First-principles data

compound	symmetry	case	method	calculated band gap Eg [eV]	experiment
rhombohedral B₂NP	R3m	-	DFT-PBE	0.32	-
alpha-gallium(III) oxide	-	+1.2% [0001] uniaxial strain	HSE06@PBE	3.89	unstrained Ga2O3 (α, corundum, R-3c): band gap 5.1 eV